{"formula": "the gas-phase dissociation Ge(OMe)4 → Ge(OMe)3 + OCH3", "xc": "r2SCAN-D4//ωB97X-D3(BJ)", "remark": "not checked against measurements", "bond strength (BDE, 0 K) [eV]": 3.52}
{"formula": "gas-phase dissociation AsH(NMe2) → AsH + NMe2", "xc": "r2SCAN-D4//ωB97X-D3(BJ)", "remark": "not checked against measurements", "bond strength (BDE, 0 K) [eV]": 2.22}
{"formula": "gas-phase dissociation MoCl3(OEt) → MoCl2(OEt) + Cl", "xc": "r2SCAN-D4//ωB97X-D3(BJ)", "remark": "not checked against measurements", "bond strength (BDE, 0 K) [eV]": 3.61}
{"formula": "the gas-phase dissociation IrCp(C2H4) → Ir(C2H4) + Cp", "xc": "r2SCAN-D4//ωB97X-D3(BJ)", "remark": "not checked against measurements", "bond strength (BDE, 0 K) [eV]": 3.82}
{"formula": "dissociation of gaseous GaO into Ga and O atoms", "xc": "r2SCAN-D4//ωB97X-D3(BJ)", "remark": "not checked against measurements", "bond strength (BDE, 0 K) [eV]": 4.36}
{"formula": "cleavage of the SOF–O bond in gas-phase SO2F", "xc": "B2GP-PLYP-D3(BJ)//ωB97X-D3(BJ)", "remark": "not checked against measurements", "bond strength (BDE, 0 K) [eV]": 3.56}
{"formula": "cleavage of the SiH2–O bond in gas-phase Si(O)H2", "xc": "B2GP-PLYP-D3(BJ)//ωB97X-D3(BJ)", "remark": "not checked against measurements", "bond strength (BDE, 0 K) [eV]": 6.31}
{"formula": "gas-phase dissociation FeCp(SiH3)(CO) → Fe(SiH3)(CO) + Cp", "xc": "r2SCAN-D4//ωB97X-D3(BJ)", "remark": "not checked against measurements", "bond strength (BDE, 0 K) [eV]": 3.47}
{"formula": "the gas-phase dissociation GaMe2(OPh) → GaMe(OPh) + CH3", "xc": "PBE0-D3(BJ)//ωB97X-D3(BJ)", "remark": "not checked against measurements", "bond strength (BDE, 0 K) [eV]": 3.12}
{"formula": "gas-phase dissociation MoO(OEt) → Mo(OEt) + O", "xc": "CCSD(T)//ωB97X-D3(BJ)", "remark": "not checked against measurements; some of this molecule's thresholds have a large triples correction", "bond strength (BDE, 0 K) [eV]": 6.90}
{"formula": "gas-phase dissociation AlCl(OMe) → AlCl + OCH3", "xc": "ωB97M-V//ωB97X-D3(BJ)", "remark": "not checked against measurements", "bond strength (BDE, 0 K) [eV]": 2.57}
{"formula": "cleavage of the NbF–F bond in gas-phase NbF2", "xc": "ωB97M-V//ωB97X-D3(BJ)", "remark": "not checked against measurements", "bond strength (BDE, 0 K) [eV]": 6.58}
{"formula": "W(OH)2 → W(OH) + OH (gas phase)", "xc": "PBE0-D3(BJ)//ωB97X-D3(BJ)", "remark": "not checked against measurements; a ground state's spin is unsure", "bond strength (BDE, 0 K) [eV]": 5.30}
{"formula": "gas-phase dissociation Ge(OH)(OiPr) → Ge(OiPr) + OH", "xc": "ωB97M-V//ωB97X-D3(BJ)", "remark": "not checked against measurements", "bond strength (BDE, 0 K) [eV]": 4.50}
{"formula": "gas-phase dissociation nPrNH2 → NH2CH2CH2 + CH3", "case": "parent molecule: propylamine", "xc": "PBE0-D3(BJ)//ωB97X-D3(BJ)", "remark": "not checked against measurements", "bond strength (BDE, 0 K) [eV]": 3.69}
{"formula": "cleavage of the SiO–I bond in gas-phase SiOI", "xc": "PBE0-D3(BJ)//ωB97X-D3(BJ)", "remark": "not checked against measurements", "bond strength (BDE, 0 K) [eV]": 0.82}
{"formula": "the gas-phase dissociation WPhCl5 → WCl5 + Ph", "xc": "r2SCAN-D4//ωB97X-D3(BJ)", "remark": "not checked against measurements", "bond strength (BDE, 0 K) [eV]": 1.52}
{"formula": "cleavage of the SO2–Br bond in gas-phase SO2Br", "xc": "r2SCAN-D4//ωB97X-D3(BJ)", "remark": "not checked against measurements", "bond strength (BDE, 0 K) [eV]": 0.47}
{"formula": "the gas-phase dissociation Ru(CO)3(NCMe) → Ru(CO)3 + MeCN", "case": "NCMe: acetonitrile", "xc": "B2GP-PLYP-D3(BJ)//ωB97X-D3(BJ)", "remark": "not checked against measurements", "bond strength (BDE, 0 K) [eV]": 1.58}
{"formula": "gas-phase dissociation InH(OMe) → InH + OCH3", "xc": "B2GP-PLYP-D3(BJ)//ωB97X-D3(BJ)", "remark": "not checked against measurements", "bond strength (BDE, 0 K) [eV]": 1.83}
{"formula": "gas-phase dissociation W(iPr)Cl5 → W(iPr)Cl4 + Cl", "xc": "r2SCAN-D4//ωB97X-D3(BJ)", "remark": "not checked against measurements", "bond strength (BDE, 0 K) [eV]": 2.16}
{"formula": "the gas-phase dissociation NbBr4 → NbBr3 + Br", "xc": "PBE0-D3(BJ)//ωB97X-D3(BJ)", "remark": "not checked against measurements", "bond strength (BDE, 0 K) [eV]": 3.52}
{"formula": "the gas-phase dissociation InH(OH)2 → In(OH)2 + H", "xc": "B2GP-PLYP-D3(BJ)//ωB97X-D3(BJ)", "remark": "not checked against measurements", "bond strength (BDE, 0 K) [eV]": 2.80}
{"formula": "the gas-phase dissociation Nb(O)Me → NbMe + O", "xc": "PBE0-D3(BJ)//ωB97X-D3(BJ)", "remark": "not checked against measurements", "bond strength (BDE, 0 K) [eV]": 7.35}
{"formula": "cleavage of the CaH–H bond in gas-phase CaH2", "xc": "PBE0-D3(BJ)//ωB97X-D3(BJ)", "remark": "not checked against measurements", "bond strength (BDE, 0 K) [eV]": 2.37}
{"formula": "gas-phase dissociation Al(SiMe3)Cl → AlCl + SiMe3", "xc": "ωB97M-V//ωB97X-D3(BJ)", "remark": "not checked against measurements", "bond strength (BDE, 0 K) [eV]": 0.95}
{"formula": "the gas-phase dissociation Al(nPr)Cl2 → Al(nPr)Cl + Cl", "xc": "ωB97M-V//ωB97X-D3(BJ)", "remark": "not checked against measurements", "bond strength (BDE, 0 K) [eV]": 5.16}
{"formula": "the gas-phase dissociation Al(EtCp) → Al + EtCp", "xc": "CCSD(T)//ωB97X-D3(BJ)", "remark": "not checked against measurements", "bond strength (BDE, 0 K) [eV]": 3.95}
{"formula": "the gas-phase dissociation SbCl2(OEt) → SbCl2 + OEt", "xc": "B2GP-PLYP-D3(BJ)//ωB97X-D3(BJ)", "remark": "not checked against measurements; a structure keeps a stray imaginary mode", "bond strength (BDE, 0 K) [eV]": 3.17}
{"formula": "gas-phase dissociation Ti(OMe)4(OH2) → Ti(OMe)3(OH2) + OCH3", "xc": "r2SCAN-D4//ωB97X-D3(BJ)", "remark": "not checked against measurements", "bond strength (BDE, 0 K) [eV]": 4.06}
{"formula": "the gas-phase dissociation Ga(OAc) → Ga + OAc", "xc": "ωB97M-V//ωB97X-D3(BJ)", "remark": "not checked against measurements", "bond strength (BDE, 0 K) [eV]": 4.75}
{"formula": "the gas-phase dissociation BH2(OSiMe3) → BH2 + OSiMe3", "xc": "PBE0-D3(BJ)//ωB97X-D3(BJ)", "remark": "not checked against measurements", "bond strength (BDE, 0 K) [eV]": 6.36}